Simulation summary

N5Ta2V2Zr (P3m1, no. 156)
functional: PBEsol+DMFT
maximum dynamically screened moment of a d shell in the paramagnetic state: 0.089 μB
largest instantaneous d-shell moment m_inst: 1.686 μB
quasiparticle mass enhancement factor m*/mb: 1.073

B2 RhGa (Pm-3m)
functional: PBEsol+DMFT
maximum dynamically screened moment of a d shell in the paramagnetic state: 0.061 μB
largest instantaneous d-shell moment m_inst: 1.170 μB
quasiparticle mass enhancement factor m*/mb: 1.087

Au3Mn4Rh (I4/mmm, no. 139)
functional: PBEsol+DMFT
remark: not the ground state
maximum dynamically screened moment of a d shell in the paramagnetic state: 3.810 μB
largest instantaneous d-shell moment m_inst: 3.911 μB

AlCuNi4P (P4/mmm, no. 123)
functional: PBEsol+DMFT
maximum dynamically screened moment of a d shell in the paramagnetic state: 0.047 μB
largest instantaneous d-shell moment m_inst: 0.979 μB
quasiparticle mass enhancement factor m*/mb: 1.243

PdInO2 (P63/mmc)
functional: PBEsol+DMFT
maximum dynamically screened moment of a d shell in the paramagnetic state: 0.132 μB
largest instantaneous d-shell moment m_inst: 0.894 μB
quasiparticle mass enhancement factor m*/mb: 1.498

TiZnZr (I4mm, no. 107)
functional: PBEsol+DMFT
maximum dynamically screened moment of a d shell in the paramagnetic state: 0.206 μB
largest instantaneous d-shell moment m_inst: 1.691 μB
quasiparticle mass enhancement factor m*/mb: 1.120

Co7Cu (Fm-3m, no. 225)
functional: PBEsol+DMFT
maximum dynamically screened moment of a d shell in the paramagnetic state: 0.901 μB
largest instantaneous d-shell moment m_inst: 1.642 μB
quasiparticle mass enhancement factor m*/mb: 2.616

BNaRh3 (P6/mmm, no. 191)
functional: PBEsol+DMFT
maximum dynamically screened moment of a d shell in the paramagnetic state: 0.152 μB
largest instantaneous d-shell moment m_inst: 1.245 μB
quasiparticle mass enhancement factor m*/mb: 1.251

Cu2MnPt (I4/mmm, no. 139), uniaxial strain ε = +4.5% along [110]
functional: PBEsol+DMFT
maximum dynamically screened moment of a d shell in the paramagnetic state: 3.877 μB
largest instantaneous d-shell moment m_inst: 3.977 μB

molybdenum pentafluoride (MoF5) (C2/c, no. 15)
functional: PBEsol+DMFT
maximum dynamically screened moment of a d shell in the paramagnetic state: 0.910 μB
largest instantaneous d-shell moment m_inst: 1.505 μB

MoTe6V2 (C2/m, no. 12)
functional: PBEsol+DMFT
maximum dynamically screened moment of a d shell in the paramagnetic state: 0.301 μB
largest instantaneous d-shell moment m_inst: 1.933 μB
quasiparticle mass enhancement factor m*/mb: 1.238

NScSnTi (P6_3mc, no. 186)
functional: PBEsol+DMFT
maximum dynamically screened moment of a d shell in the paramagnetic state: 0.115 μB
largest instantaneous d-shell moment m_inst: 1.566 μB
quasiparticle mass enhancement factor m*/mb: 1.139

Hf2Ru (P4/mmm)
functional: PBEsol+DMFT
maximum dynamically screened moment of a d shell in the paramagnetic state: 0.038 μB
largest instantaneous d-shell moment m_inst: 1.456 μB
quasiparticle mass enhancement factor m*/mb: 1.025

Ti2GaN (R-3m)
functional: PBEsol+DMFT
maximum dynamically screened moment of a d shell in the paramagnetic state: 0.056 μB
largest instantaneous d-shell moment m_inst: 1.548 μB
quasiparticle mass enhancement factor m*/mb: 1.189

Co2CuAl (Fm-3m)
functional: PBEsol+DMFT
maximum dynamically screened moment of a d shell in the paramagnetic state: 0.424 μB
largest instantaneous d-shell moment m_inst: 1.430 μB
quasiparticle mass enhancement factor m*/mb: 1.718

BaLa2Ru (R3m, no. 160)
functional: PBEsol+DMFT
maximum dynamically screened moment of a d shell in the paramagnetic state: 0.033 μB
largest instantaneous d-shell moment m_inst: 1.450 μB
quasiparticle mass enhancement factor m*/mb: 1.022

CuMn2Y (R3m, no. 160), lattice fixed to that of YMn2Zn
functional: PBEsol+DMFT
maximum dynamically screened moment of a d shell in the paramagnetic state: 0.513 μB
largest instantaneous d-shell moment m_inst: 2.200 μB
quasiparticle mass enhancement factor m*/mb: 1.547

LaRhGe (P-6m2)
functional: PBEsol+DMFT
maximum dynamically screened moment of a d shell in the paramagnetic state: 0.052 μB
largest instantaneous d-shell moment m_inst: 1.184 μB
quasiparticle mass enhancement factor m*/mb: 1.054

C3Hf2NV2 (Pmmm, no. 47)
functional: PBEsol+DMFT
maximum dynamically screened moment of a d shell in the paramagnetic state: 0.209 μB
largest instantaneous d-shell moment m_inst: 1.784 μB
quasiparticle mass enhancement factor m*/mb: 1.259

As2Ba2MnO2Zn2 (I4/mmm, no. 139), under biaxial strain of +1% in the (001) plane, other dimensions fixed
functional: PBEsol+DMFT
maximum dynamically screened moment of a d shell in the paramagnetic state: 4.704 μB
largest instantaneous d-shell moment m_inst: 4.732 μB

HfTiGe4 (Amm2), +2.4% biaxial strain in the (001) plane
functional: PBEsol+DMFT
maximum dynamically screened moment of a d shell in the paramagnetic state: 0.099 μB
largest instantaneous d-shell moment m_inst: 1.631 μB
quasiparticle mass enhancement factor m*/mb: 1.074

iron(II) sulfide (FeS) (P4/nmm, no. 129)
functional: PBEsol+DMFT
maximum dynamically screened moment of a d shell in the paramagnetic state: 0.260 μB
largest instantaneous d-shell moment m_inst: 1.804 μB
quasiparticle mass enhancement factor m*/mb: 1.449

HfSn2Ti (P4/mmm, no. 123)
functional: PBEsol+DMFT
maximum dynamically screened moment of a d shell in the paramagnetic state: 0.202 μB
largest instantaneous d-shell moment m_inst: 1.625 μB
quasiparticle mass enhancement factor m*/mb: 1.139

S4SnV (R3m, no. 160), lattice fixed to that of SnMoS4
functional: PBEsol+DMFT
maximum dynamically screened moment of a d shell in the paramagnetic state: 0.638 μB
largest instantaneous d-shell moment m_inst: 1.849 μB
quasiparticle mass enhancement factor m*/mb: 1.600

Mo4TaW (Cmmm, no. 65)
functional: PBEsol+DMFT
maximum dynamically screened moment of a d shell in the paramagnetic state: 0.000 μB
largest instantaneous d-shell moment m_inst: 1.730 μB
quasiparticle mass enhancement factor m*/mb: 1.059

Al2CoRu (Cmmm, no. 65)
functional: PBEsol+DMFT
maximum dynamically screened moment of a d shell in the paramagnetic state: 0.132 μB
largest instantaneous d-shell moment m_inst: 1.352 μB
quasiparticle mass enhancement factor m*/mb: 1.290

T′-lanthanum cuprate, under biaxial strain of +3% in the (110) plane, other dimensions fixed
functional: PBEsol+DMFT
remark: doubtful: the run may have ended in a false, metastable or unconverged electronic or spin state
maximum dynamically screened moment of a d shell in the paramagnetic state: 0.092 μB
largest instantaneous d-shell moment m_inst: 0.660 μB
quasiparticle mass enhancement factor m*/mb: 1.183

Ni3Y2Zn (R-3m, no. 166)
functional: PBEsol+DMFT
maximum dynamically screened moment of a d shell in the paramagnetic state: 0.049 μB
largest instantaneous d-shell moment m_inst: 1.009 μB
quasiparticle mass enhancement factor m*/mb: 1.181

SrRhSn (P4/nmm)
functional: PBEsol+DMFT
maximum dynamically screened moment of a d shell in the paramagnetic state: 0.102 μB
largest instantaneous d-shell moment m_inst: 1.125 μB
quasiparticle mass enhancement factor m*/mb: 1.086

Hf3Nb2Sc (P-62m, no. 189)
functional: PBEsol+DMFT
maximum dynamically screened moment of a d shell in the paramagnetic state: 0.207 μB
largest instantaneous d-shell moment m_inst: 1.796 μB
quasiparticle mass enhancement factor m*/mb: 1.082

CdPd4Sc (F-43m, no. 216)
functional: PBEsol+DMFT
maximum dynamically screened moment of a d shell in the paramagnetic state: 0.026 μB
largest instantaneous d-shell moment m_inst: 0.644 μB
quasiparticle mass enhancement factor m*/mb: 1.046

trinickel aluminide (Ni3Al) (Fm-3m, no. 225)
functional: PBEsol+DMFT
maximum dynamically screened moment of a d shell in the paramagnetic state: 0.184 μB
largest instantaneous d-shell moment m_inst: 1.016 μB
quasiparticle mass enhancement factor m*/mb: 1.570